Calculated properties

## ordered Al0.5Ga0.5SiO3 (P31m)
r²SCAN+D3(BJ)-ATM results
low-frequency dielectric constant: 7.3

## BeO (P42/mnm)
SOGGA results
low-frequency dielectric constant: 6.9
experimental value: BeO (P63mc): static permittivity 6.6 (microwave)

## potassium metagallate (I-42d)
GGA-PBEsol results
low-frequency dielectric constant: 9.0

## Na2MgSnSe4 (I-4), under 2 GPa
r2SCAN meta-GGA results
low-frequency dielectric constant: 8.8

## CsKPbF6 (P3m1), -3% biaxial strain in the (0001) plane
r2SCAN meta-GGA results
low-frequency dielectric constant: 10.7

## zircon-type lutetium orthovanadate (I41/amd), -1.2% [001] uniaxial strain
r2SCAN meta-GGA results
low-frequency dielectric constant: 11.1

## ordered Ba0.5Sr2.5SiO5 (Fmm2)
r²SCAN+D3(BJ) results
low-frequency dielectric constant: 21.5

## ordered ZnTe0.25Se0.75 (Cm)
GGA-PBEsol results
remark: doubtful
low-frequency dielectric constant: 9.5

## NaInSnO4 (I-4)
r2SCAN meta-GGA results
low-frequency dielectric constant: 6.2

## Cd4ZnS5 (R3m)
GGA-PBEsol results
remark: doubtful
low-frequency dielectric constant: 9.9

## Ga2SeTe2 (Imm2), +3% biaxial strain parallel to (001)
r2SCAN meta-GGA results
low-frequency dielectric constant: 11.7

## La2ScAlO6 (P-6m2)
GGA-PBEsol results
low-frequency dielectric constant: 21.2